H2Pa in R-3m, no. 166 | r²SCAN | bulk modulus 96 GPa
Cs3AuTe2 in R-3c | r²SCAN+rVV10 | bulk modulus 13 GPa